First-principles data

## Al2O6SrTi (R32)
PBE results
lattice constant a: 5.242 Å
lattice constant c: 13.12 Å
density: 4.555 g/cm³
mean distance to the nearest neighbour: 1.918 Å

## C4Ta3Zr (C2/m)
PET-OMat-S (machine-learned potential) results
shear modulus (Hill average): 185.3 GPa
Young's modulus (Hill average): 457.3 GPa
Poisson's ratio (Hill average): 0.234
longitudinal speed of sound in a polycrystal: 6.613 km/s
transverse speed of sound in a polycrystal: 3.898 km/s
elastic Debye temperature: 568.0 K

## LiMn2NaS4 (Pmm2), biaxial ε∥ = +1%, (001) plane
PBE results
remark: not the ground state
longest distance from Na to its first shell of neighbours: 2.854 Å
strain normal to the (001) plane: -0.765 %

## Ag5Ge2 (R-3m), (10-10)-plane biaxial strain: +1%, cell clamped out of plane
PBEsol results
mean distance to the nearest neighbour: 2.677 Å
shortest distance from Ag to its first shell of neighbours: 2.642 Å
longest distance from Ag to its first shell of neighbours: 3.445 Å